transition-state theory on r2SCAN+rVV10 predicts that the reaction Hf-O + H2O → Hf-OH + H-O of one molecule with one Hf-O bond in amorphous phase of Hf2Si2O5N2 (single typical site: bond length 2.11 Å, Hf under attack with 4 O and 2 N neighbors, departing O with 1 Si and 2 Hf neighbors at 97° and 100° to the bond) (remark: not checked against measurements; a learned potential made the glass; other bonds change too; the search is unsure in glasses with a metal; rough, as the saddle's unstable mode wasn't resolved; the attacked bond doesn't fully break; a higher saddle may lie on the way; no tunnelling or back reaction) has a log10(r/s⁻¹) for the per-bond rate r at 400 °C and an equilibrium gas pressure of 1 bar of -4.5 and a log10(r/s⁻¹) for the per-bond rate r at 900 °C and an equilibrium gas pressure of 1 bar of -0.8.
transition-state theory on r2SCAN+rVV10 gives the reaction Si-O + H2O → Si-OH + H-O of one molecule with one Si-O bond in amorphous Al2SiO5 (at one 1.57 Å bond picked for a low transition state, with the attacked Si bonded to 4 O, and the leaving O to 1 Si and 1 Al at an angle of 147° to the bond) (remark: not checked against measurements; a learned potential made the glass; other bonds change too; may be several orders of magnitude too high; the search is unsure in glasses with a metal; the attacked bond doesn't fully break; no tunnelling or back reaction) a log10(r/s⁻¹) for the per-bond rate r at 25 °C and an equilibrium gas pressure of 1 bar of 1.8.
transition-state theory on r2SCAN+rVV10 predicts that the reaction Si-H + H2O → Si-OH + H2 of one molecule with one Si-H bond in a-Si:H with 10 at.% H (H12Si108 model) (at one 1.5 Å bond picked for a low transition state, with the attacked Si bonded to H at 1.50, Si at 2.30, Si at 2.32 and Si at 2.32 Å, and the leaving H to 1 Si) (remark: not checked against measurements; a learned potential made the glass; some cells of the glass have a lower form; may be several orders of magnitude too high; no tunnelling or back reaction) has a log10(r/s⁻¹) for the per-bond rate r at 25 °C and an equilibrium gas pressure of 1 bar of -14.7.
transition-state theory on r2SCAN+rVV10 predicts that the reaction P-O + H2O → P-OH + H-O of one molecule with one P-O bond in borophosphosilicate glass with three B and two P to 14 Si (modelled as Si28B6P4O75) (at one 1.56 Å bond picked as typical, with the attacked P bonded to 4 O, and the leaving O to 1 P and 1 Si at an angle of 147° to the bond) (remark: not checked against measurements; the glass is a bond-switching model; other bonds change too; the highest of 2 saddles; the H passes by way of another atom; a higher saddle may lie on the way; no tunnelling or back reaction) has a log10(r/s⁻¹) for the per-bond rate r at 400 °C and an equilibrium gas pressure of 1 bar of -3.1 and a log10(r/s⁻¹) for the per-bond rate r at 900 °C and an equilibrium gas pressure of 1 bar of 0.4.
transition-state theory on r2SCAN+rVV10 gives the reaction Si-O + NH3 → Si-NH2 + H-O of one molecule with one Si-O bond in amorphous MgSiO3 (at one 1.65 Å bond picked for a low transition state, with the attacked Si bonded to 4 O, and the leaving O to 1 Si and 2 Mg at angles of 93° and 113° to the bond) (remark: not checked against measurements; a learned potential made the glass; other bonds change too; may be several orders of magnitude too high; the search is unsure in glasses with a metal; the highest of 2 saddles; rough, as the saddle's unstable mode wasn't resolved; no tunnelling or back reaction) a log10(r/s⁻¹) for the per-bond rate r at 25 °C and an equilibrium gas pressure of 1 bar of -19.5.
transition-state theory on r2SCAN+rVV10 predicts that the reaction Al-O + NH3 → Al-NH2 + H-O of one molecule with one Al-O bond in amorphous phase of Al2O3 (single 1.88 Å bond picked for low TS energy, attacked Al 5-fold coordinated by O, leaving O 3-fold coordinated by Al with its other bonds at 94° and 131° to this one) (remark: not checked against measurements; a learned potential made the glass; other bonds change too; may be several orders of magnitude too high; the search is unsure in glasses with a metal; the attacked bond doesn't fully break; no tunnelling or back reaction) has a log10(r/s⁻¹) for the per-bond rate r at 25 °C and an equilibrium gas pressure of 1 bar of -5.2.
transition-state theory on r2SCAN+rVV10 gives the reaction Zn-O + H2O → Zn-OH + H-O of one molecule with one Zn-O bond in amorphous Zn2SiO4 (at one 1.9 Å bond picked as typical, with the attacked Zn bonded to 4 O, and the leaving O to 1 Si and 2 Zn at angles of 113° and 119° to the bond) (remark: not checked against measurements; a learned potential made the glass; other bonds change too; may be several orders of magnitude too high; the search is unsure in glasses with a metal; rough, as the saddle's unstable mode wasn't resolved; the attacked bond doesn't fully break; includes a lasting rearrangement of the glass; a higher saddle may lie on the way; no tunnelling or back reaction) a log10(r/s⁻¹) for the per-bond rate r at 25 °C and an equilibrium gas pressure of 1 bar of -15.4.
transition-state theory on r2SCAN+rVV10 predicts that the reaction Mg-O + H2O → Mg-OH + H-O of one molecule with one Mg-O bond in amorphous phase of CaMgSi2O6 (at one 1.91 Å bond picked as typical, with the attacked Mg bonded to 4 O, and the leaving O to 1 Si, 1 Mg and 1 Ca at angles of 98° and 142° to the bond) (remark: not checked against measurements; a learned potential made the glass; other bonds change too; the search is unsure in glasses with a metal; the attacked bond doesn't fully break; no tunnelling or back reaction) has a log10(r/s⁻¹) for the per-bond rate r at 400 °C and an equilibrium gas pressure of 1 bar of -4.0 and a log10(r/s⁻¹) for the per-bond rate r at 900 °C and an equilibrium gas pressure of 1 bar of -0.2.